With r²SCAN, we obtain for Ni₄Sn₁₂Sr (Im3̄, No. 204) a formation energy of -0.2 eV per atom.

Calculations on AgF₆Ni₂ (P1̄, No. 2) with r2SCAN+U yield a formation energy of -1.9 eV per atom.

Calculations on GeKO₅U (C2/c, No. 15) with r2SCAN+U yield a formation energy of -2.7 eV per atom.

With r²SCAN, we obtain for Cs₂F₆RhTl (Fm3̄m, No. 225) a formation energy of -2.4 eV per atom.

Calculations on Ge₃MgSr (Cmcm, No. 63) with r²SCAN yield a formation energy of -0.4 eV per atom.

With r²SCAN, we obtain for Mg2IrP (Amm2) a formation energy of -0.6 eV per atom.

Calculations on Cl₆NpRb₂Tl (P2₁/c, No. 14) with r2SCAN+U yield a formation energy of -2.1 eV per atom.

Calculations on CoMg₂RhSb₂ (Ibam, No. 72) with r²SCAN yield a formation energy of -0.4 eV per atom.